| Compound | System | Functional | Remark | Result |
|---|---|---|---|---|
| pristine W(110) | reaction Hf(OtBu)4 → C16H35HfO4* + H* (by C-H scission; Hf(OtBu)4 = tetrakis(tert-butoxo)hafnium) at a full inhibitor layer of butanal (bound by butanal → C4H7O* + ½ H2; 4.0 per nm²), less one molecule per cell,, 1.48 nm² cell, gas at 10 Pa | transition-state theory on optB88-vdW//r2SCAN+rVV10 | not checked against measurements; with estimated vibrations | Arrhenius E_a of the reaction from the adsorbed state at 250 °C 0.85 eV; log10 of the rate constant from the adsorbed state in s⁻¹ at 250 °C 1.5; log10 of the rate constant of the reverse reaction in s⁻¹ at 250 °C 6.4; log10 γ (γ = reaction probability per collision) at 250 °C -6.5 |
| methylated a-SiO2 representing SiOCH, with surface densities of 2.8 nm⁻² for Si-CH3 and 1.4 nm⁻² for OH | reaction O-H* + SiH3(nBu) → O-SiH2(nBu)* + H2 (SiH3(nBu) = butylsilane), 1.45 nm² cell, gas at 10 Pa | transition-state theory on r2SCAN+rVV10 | this method missed its lab check on sticking probabilities; one patch of a glass that a learned potential made; the slab may have a lower form | Arrhenius E_a of the reaction from the adsorbed state at 250 °C 1.47 eV; log10(A / s⁻¹) for the reaction from the adsorbed state at 250 °C 11.7; log10 of the rate constant from the adsorbed state in s⁻¹ at 250 °C -2.4; log10 of the rate constant of the reverse reaction in s⁻¹ at 250 °C -12.1; log10 γ (γ = reaction probability per collision) at 250 °C -15.1 |
| pristine Ru(0001) | reaction [C4H11O3P]* + Ru(PhEt)(Et-chd) → [C4H11O3P]Ru(PhEt)* + Et-chd (Ru(PhEt)(Et-chd) = (1-ethyl-1,4-cyclohexadiene)(ethylbenzene)ruthenium) at a full inhibitor layer of butylphosphonic acid (bound by BuPO3H2 → PC4H10O3* + ½ H2; 5.7 per nm²), less one molecule per cell,, 1.57 nm² cell, gas at 10 Pa | transition-state theory on rev-vdW-DF2//r2SCAN+rVV10 | not checked against measurements; from a constrained structure, not a true saddle; the reference layer relaxed to a lower form; with estimated vibrations | Arrhenius E_a of the reaction from the adsorbed state at 250 °C 4.82 eV; log10 of the rate constant from the adsorbed state in s⁻¹ at 250 °C -31.4; log10 γ (γ = reaction probability per collision) at 250 °C -45.2 |
| NH2/NH-terminated amorphous Si3N4 (4.3 NH2/nm², 4.3 NH/nm²) | reaction N-H* + HfCl4 → N-HfCl3* + HCl, 1.16 nm² cell, gas at 10 Pa | transition-state theory on ωB97M-V//r2SCAN+rVV10 | r2SCAN+rVV10 missed its lab check on sticking probabilities; its edge-sharing tetrahedra may be unusually reactive; one patch of a glass that a learned potential made; the slab has a lower form | Arrhenius E_a of the reaction from the adsorbed state at 250 °C 0.84 eV; log10 of the rate constant from the adsorbed state in s⁻¹ at 250 °C 3.9; log10 of the rate constant of the reverse reaction in s⁻¹ at 250 °C 12.1; log10 γ (γ = reaction probability per collision) at 250 °C 0.0 |
| a-Al2O3 with a surface OH coverage of 7.2 per nm² | reaction Mo(MeCp)(CO)2(NO) → Mo(MeCp)(CO)(NO)* + CO (Mo(MeCp)(CO)2(NO) = dicarbonyl(methylcyclopentadienyl)(nitrosyl)molybdenum), 1.11 nm² cell, gas at 10 Pa | transition-state theory on ωB97M-V//r2SCAN+rVV10 | r2SCAN+rVV10 missed its lab check on sticking probabilities; one patch of a glass that a learned potential made; the slab has a lower form | Arrhenius E_a of the reaction from the adsorbed state at 250 °C 1.06 eV; log10 of the rate constant from the adsorbed state in s⁻¹ at 250 °C 1.7; log10 of the rate constant of the reverse reaction in s⁻¹ at 250 °C 4.6; log10 γ (γ = reaction probability per collision) at 250 °C -5.6 |
| TiN(100) (clean surface) | reaction benzaldehyde → C7H5O* + H* (by C-H scission, on the surface's metal atoms), 1.16 nm² cell, gas at 10 Pa | transition-state theory on rev-vdW-DF2//r2SCAN+rVV10 | this method missed its lab check on sticking probabilities | Arrhenius E_a of the reaction from the adsorbed state at 250 °C 1.78 eV; log10 of the rate constant from the adsorbed state in s⁻¹ at 250 °C -3.5; log10 γ (γ = reaction probability per collision) at 250 °C -5.1 |
| a-HfO2 with a surface OH coverage of 6.7 per nm² | reaction Hf(NEtMe)4 → HfC12H32N4(H)* (in which the surface's O-H bond parts, with what it took from the surface in brackets; Hf(NEtMe)4 = tetrakis(ethylmethylamido)hafnium) at a full inhibitor layer of aniline (bound by aniline + OH* → C6H6N* + H2O; 4.2 per nm²), less one molecule per cell,, 1.19 nm² cell, gas at 10 Pa | transition-state theory on optB88-vdW//r2SCAN+rVV10 | not checked against measurements; crowded by its periodic images; one patch of a glass that a learned potential made; with estimated vibrations | Arrhenius E_a of the reaction from the adsorbed state at 250 °C 0.17 eV; log10 of the rate constant from the adsorbed state in s⁻¹ at 250 °C 9.4; log10(forward TOF / s⁻¹) at 250 °C, without the back reaction 3.9 |